Simulation summary

[G0W0 with the Bethe-Salpeter equation (from r²SCAN)] InPa₃N₆ [Cmc2₁, no. 36]: G0W0-BSE energy of the first direct exciton = 2.85 eV, calculated E_b of the optical-gap exciton = 0.16 eV
[G0W0 with the Bethe-Salpeter equation (from r²SCAN)] SrHg₃Ti₄O₁₂ [P6₃/mcm, no. 193]: G0W0-BSE energy of the first direct exciton = 2.77 eV, calculated E_b of the optical-gap exciton = 0.48 eV
[G0W0 with the Wannier-Mott model (from r²SCAN)] AcGaN₂ [P3₁21, no. 152]: G0W0-BSE energy of the first direct exciton = 3.21 eV
[G0W0 with the Bethe-Salpeter equation (from r²SCAN)] LaGaGeO₅ [Pbam, no. 55]: G0W0-BSE energy of the first direct exciton = 5.49 eV, calculated E_b of the optical-gap exciton = 0.28 eV
[G0W0 with the Bethe-Salpeter equation (from r²SCAN)] ordered Ba₀.₅Sr₀.₅TiO₃ [P4/mmm, no. 123]: G0W0-BSE energy of the first direct exciton = 3.44 eV, calculated E_b of the optical-gap exciton = 0.24 eV
[G0W0 with the Wannier-Mott model (from r²SCAN)] RbAu [Pm3̄m, no. 221]: G0W0-BSE energy of the first direct exciton = 3.05 eV
[G0W0 with the Wannier-Mott model (from r²SCAN)] Rb4Au3Br [Cmcm]: G0W0-BSE energy of the first direct exciton = 1.13 eV
[G0W0 with the Wannier-Mott model (from r²SCAN)] cristobalite-like GeSe₂ [I4̄2d, no. 122] (remark: with the binding by the Wannier-Mott model): G0W0-BSE energy of the first direct exciton = 2.96 eV
[G0W0 with the Bethe-Salpeter equation (from r²SCAN)] cubic CaTiO3 [Pm-3m]: G0W0-BSE energy of the first direct exciton = 4.05 eV, calculated E_b of the optical-gap exciton = 0.20 eV